Within r2SCAN meta-GGA, orthorhombic B$_{2}$FeW (Amm2, no. 38) is found to have a volume-normalised absorption cross-section of a small spherical particle in water over 400–700 nm of 15 μm²/μm³ and a volume-normalised absorption cross-section of a small spherical particle in water over 700–1350 nm of 4.2 μm²/μm³. InHfTe2 (R3m) was studied in r2SCAN+rVV10, where its volume-normalised absorption cross-section of a small spherical particle in water over 400–700 nm equals 15 μm²/μm³ and its volume-normalised absorption cross-section of a small spherical particle in water over 700–1350 nm equals 6.5 μm²/μm³. tetragonal PdPt$_{4}$Sb$_{2}$ (P4/mmm, no. 123) was studied in r2SCAN meta-GGA, where its volume-normalised absorption cross-section of a small spherical particle in water over 400–700 nm equals 12 μm²/μm³ and its volume-normalised absorption cross-section of a small spherical particle in water over 700–1350 nm equals 5.2 μm²/μm³. Within r2SCAN meta-GGA, Li2RhGa (F-43m) is found to have a volume-normalised absorption cross-section of a small spherical particle in water over 400–700 nm of 24 μm²/μm³ and a volume-normalised absorption cross-section of a small spherical particle in water over 700–1350 nm of 4.7 μm²/μm³. Within r2SCAN meta-GGA, Ba2MgIn3 (Fmmm) is found to have a volume-normalised absorption cross-section of a small spherical particle in water over 400–700 nm of 24 μm²/μm³ and a volume-normalised absorption cross-section of a small spherical particle in water over 700–1350 nm of 6.8 μm²/μm³. Within r2SCAN meta-GGA, orthorhombic La$_{2}$MgNi$_{2}$ (Immm, no. 71) is found to have a volume-normalised absorption cross-section of a small spherical particle in water over 400–700 nm of 16 μm²/μm³ and a volume-normalised absorption cross-section of a small spherical particle in water over 700–1350 nm of 5.0 μm²/μm³. monoclinic Ca$_{2}$GePd (P2$_{1}$/m, no. 11) was studied in r2SCAN meta-GGA, where its volume-normalised absorption cross-section of a small spherical particle in water over 400–700 nm equals 23 μm²/μm³ and its volume-normalised absorption cross-section of a small spherical particle in water over 700–1350 nm equals 4.1 μm²/μm³. Within r2SCAN meta-GGA, cubic NTaTi$_{3}$ (Pm-3m, no. 221) is found to have a volume-normalised absorption cross-section of a small spherical particle in water over 400–700 nm of 13 μm²/μm³ and a volume-normalised absorption cross-section of a small spherical particle in water over 700–1350 nm of 4.1 μm²/μm³. Within r2SCAN meta-GGA, orthorhombic Cu$_{3}$Pd$_{2}$Pt (Cmmm, no. 65) is found to have a volume-normalised absorption cross-section of a small spherical particle in water over 400–700 nm of 19 μm²/μm³ and a volume-normalised absorption cross-section of a small spherical particle in water over 700–1350 nm of 4.4 μm²/μm³. Within r2SCAN meta-GGA, orthorhombic As$_{2}$GeZr$_{3}$ (Immm, no. 71) is found to have a volume-normalised absorption cross-section of a small spherical particle in water over 400–700 nm of 13 μm²/μm³ and a volume-normalised absorption cross-section of a small spherical particle in water over 700–1350 nm of 9.7 μm²/μm³. Within r2SCAN meta-GGA, monoclinic Ga$_{3}$Mg$_{9}$Sr (C2/m, no. 12) is found to have a volume-normalised absorption cross-section of a small spherical particle in water over 400–700 nm of 9.9 μm²/μm³ and a volume-normalised absorption cross-section of a small spherical particle in water over 700–1350 nm of 2.4 μm²/μm³. Within r2SCAN meta-GGA, Sr8Au3In4N5 (Immm) is found to have a volume-normalised absorption cross-section of a small spherical particle in water over 400–700 nm of 17 μm²/μm³ and a volume-normalised absorption cross-section of a small spherical particle in water over 700–1350 nm of 4.0 μm²/μm³. Within r2SCAN meta-GGA, tetragonal Al$_{2}$AuHf$_{2}$ (P4/mbm, no. 127) is found to have a volume-normalised absorption cross-section of a small spherical particle in water over 400–700 nm of 11 μm²/μm³ and a volume-normalised absorption cross-section of a small spherical particle in water over 700–1350 nm of 4.3 μm²/μm³. Within r2SCAN meta-GGA, orthorhombic AlLa$_{3}$ (Pmmn, no. 59) is found to have a volume-normalised absorption cross-section of a small spherical particle in water over 400–700 nm of 13 μm²/μm³ and a volume-normalised absorption cross-section of a small spherical particle in water over 700–1350 nm of 3.6 μm²/μm³. Within r2SCAN+U, cubic Bi$_{2}$Co$_{2}$O$_{7}$ (Fd-3m, no. 227) is found to have a volume-normalised absorption cross-section of a small spherical particle in water over 400–700 nm of 14 μm²/μm³ and a volume-normalised absorption cross-section of a small spherical particle in water over 700–1350 nm of 4.5 μm²/μm³. SrFeAl3 (Pm-3m) was studied in r2SCAN meta-GGA, where its volume-normalised absorption cross-section of a small spherical particle in water over 400–700 nm equals 8.7 μm²/μm³ and its volume-normalised absorption cross-section of a small spherical particle in water over 700–1350 nm equals 2.7 μm²/μm³. Within r2SCAN meta-GGA, rhombohedral Ag$_{3}$Al$_{6}$Ga$_{2}$ (R-3m, no. 166) is found to have a volume-normalised absorption cross-section of a small spherical particle in water over 400–700 nm of 4.5 μm²/μm³ and a volume-normalised absorption cross-section of a small spherical particle in water over 700–1350 nm of 1.1 μm²/μm³. Cu4GaTe5 (R3m) was studied in r2SCAN+rVV10, where its volume-normalised absorption cross-section of a small spherical particle in water over 400–700 nm equals 18 μm²/μm³ and its volume-normalised absorption cross-section of a small spherical particle in water over 700–1350 nm equals 21 μm²/μm³. orthorhombic EuNbO$_{3}$ (Imma, no. 74) was studied in r2SCAN meta-GGA, where its volume-normalised absorption cross-section of a small spherical particle in water over 400–700 nm equals 27 μm²/μm³ and its volume-normalised absorption cross-section of a small spherical particle in water over 700–1350 nm equals 24 μm²/μm³. orthorhombic Ag$_{4}$AlMg (Amm2, no. 38) was studied in r2SCAN meta-GGA, where its volume-normalised absorption cross-section of a small spherical particle in water over 400–700 nm equals 19 μm²/μm³ and its volume-normalised absorption cross-section of a small spherical particle in water over 700–1350 nm equals 2.3 μm²/μm³. Within r2SCAN meta-GGA, tetragonal BaCu$_{2}$GeSn (P4/nmm, no. 129) is found to have a volume-normalised absorption cross-section of a small spherical particle in water over 400–700 nm of 20 μm²/μm³ and a volume-normalised absorption cross-section of a small spherical particle in water over 700–1350 nm of 8.1 μm²/μm³. Within r2SCAN meta-GGA, tetragonal IrLa$_{2}$Ni$_{3}$Si$_{4}$ (P4mm, no. 99) is found to have a volume-normalised absorption cross-section of a small spherical particle in water over 400–700 nm of 21 μm²/μm³ and a volume-normalised absorption cross-section of a small spherical particle in water over 700–1350 nm of 6.9 μm²/μm³. Within r2SCAN+rVV10, orthorhombic Ca$_{3}$Pt (Cmcm, no. 63) is found to have a volume-normalised absorption cross-section of a small spherical particle in water over 400–700 nm of 47 μm²/μm³ and a volume-normalised absorption cross-section of a small spherical particle in water over 700–1350 nm of 6.6 μm²/μm³. tetragonal CoLa$_{2}$MgSr (P4/mmm, no. 123) was studied in r2SCAN meta-GGA, where its volume-normalised absorption cross-section of a small spherical particle in water over 400–700 nm equals 23 μm²/μm³ and its volume-normalised absorption cross-section of a small spherical particle in water over 700–1350 nm equals 5.9 μm²/μm³.